DFT results

[r2SCAN meta-GGA] D024 HfPt3 in P63/mmc: E_f = -1.15 eV/atom [experiment: formation enthalpy -513 kJ/mol (298 K)]
[DFT (PBE)] Pb3ZrTi2O9 in Pmm2, +1.6% biaxial strain in the (001) plane, other dimensions held: average distance from each atom to its closest neighbor = 2.026 Å, shortest center-to-vertex distance in the O coordination polyhedron = 1.731 Å, maximum first-shell O–neighbour separation r_max = 2.156 Å
[DFT (PBEsol)] indium gallium aluminum arsenide (InGaAlAs3) in Imm2, No. 44: directionally averaged hole effective mass (harmonic mean) = 0.092 m₀
[DFT (PBE)] SnGeO4 in Pmn21, No. 31, +1.5% uniaxial strain along [100]: a-axis length = 3.129 Å, lattice parameter b = 9.283 Å, c-axis length = 4.607 Å, volumetric mass density = 6.338 g/cc, average distance from each atom to its closest neighbor = 1.963 Å, shortest center-to-vertex distance in the Sn coordination polyhedron = 2.048 Å
[PET-OMat-S (machine-learned potential)] Hf-Zr-V-Re compound HfZrVRe3 in P63mc, No. 186, +3% biaxial strain in the (0001) plane: cell volume per atom = 17.8 Å^3/atom
[SevenNet-0 (machine-learned potential)] lithium iridium osmium oxide (Li2IrOsO6) in R-3, No. 148: shear modulus (VRH average) = 51.73 GPa, E_Hill = 137.3 GPa, elastic constant C11 = 201.3 GPa, elastic constant C12 = 87.18 GPa, elastic constant C13 = 108.7 GPa, elastic constant C33 = 182.2 GPa
[GLLB-SC] PbSnSSe in Amm2, No. 38, at 4 GPa: calculated band gap Eg = 1.01 eV
[DFT (PBEsol)] indium aluminum oxide (InAlO3) in C2/m, No. 12, +1.5% uniaxial strain along [001]: average electron effective mass = 0.28 m₀
[DFT (PBEsol)] B5P3As2 in R3m, No. 160, +3% biaxial strain in the (0001) plane: cell volume per atom = 13.1 Å^3/atom
[DFT-LDA] Hf-Cd compound HfCd2 in Fd-3m, No. 227, on the lattice of HfZn2: density of states within about 0.2 eV of the Fermi energy = 1.149 states/eV per atom
[MS2] scandium gallium aluminum oxide (Sc2GaAlO6) in Cm, No. 8: average electron effective mass = 0.54 m₀
[BLYP+D3(BJ)] 2H-SnS2 in P-3m1, +1.6% biaxial strain in the (0001) plane, other dimensions held (remark: doubtful: it relaxed to a cell whose proportions differ from the given one's by over 8%): strain energy Es = 5.536 meV/atom, average in-plane stress (tensile positive) = 2.342 GPa